compound  symmetry  system  method  remark  O 1s binding energy shift with respect to the corresponding site in the pristine bulk [eV]  O 1s binding energy minus its site-averaged value in the defect-free lattice [eV]  initial-state term of ΔEB(O 1s) (defective minus perfect crystal, same site) [eV]  screening contribution to the O 1s binding-energy shift with respect to the corresponding site in the pristine crystal [eV]
InGaZnO4  P2/m  vacancy of O next to a vacancy of Zn, Ga and Zn ordered in rows, charge 0, on the O site with 2 Ga at 1.88 to 2.15 Å and 2 Zn at 1.97 Å, atom: O with 2 Ga at 1.88 to 1.95 Å and 2 Zn at 2.12 to 2.15 Å, 2.3 Å from the defect  r2SCAN ΔSCF  such values missed their lab check  0.89  0.96  1.01  -0.12